First-principles data

transition-state theory with Eckart tunneling on CCSD(T)//ωB97X-D3(BJ) gives the abstraction RuF5(g) + H(g) → RuF4(g) + HF(g) (remark: not checked against measurements; overstated, as the saddle lies below the reactants; its basis overbinds saddles with such heavy atoms, so the barrier is probably too low) a log10 of the high-pressure-limit rate constant (cm³ molecule⁻¹ s⁻¹) at 100 °C of -8.7, a log10 of the high-pressure-limit rate constant (cm³ molecule⁻¹ s⁻¹) at 200 °C of -8.8, a log10 of the high-pressure-limit rate constant (cm³ molecule⁻¹ s⁻¹) at 300 °C of -9.0 and a log10 of the high-pressure-limit rate constant (cm³ molecule⁻¹ s⁻¹) at 400 °C of -9.1.
PBE0-D3(BJ)//ωB97X-D3(BJ) predicts that gaseous Sn(dmamp)⁻ (triplet, rearranged, anion of: (1-dimethylamino-2-methyl-2-propoxo)tin) (remark: the singlet is spin-contaminated, so the true gap is probably about twice this) has an Eel(S = 0) − Eel(S = 1) of 0.21 eV.
hybrid DFT (HSE06) predicts that lutetium and niobium co-doped tetragonal-phase HfO2 (P42/nmc), at 3.12% and 3.12% of cation sites, respectively (zero pressure, one Hf30LuNbO64 SQS) (remark: not checked against measurements) has a smallest pseudocubic lattice constant of 5.062 angstrom, an intermediate-length cell edge in the pseudocubic setting of 5.065 angstrom and a long-axis lattice parameter of the pseudocubic cell of 5.196 angstrom.
DFT-PBEsol gives a Cu–vacancy defect pair (CuNi–VNi) in nickel (space group Fm-3m, #225) (in the lowest-energy configuration along its migration path) (remark: a rival form or path lies close; the same calculation in RPBE missed its lab check) a defect relaxation volume of -2.9 Å3.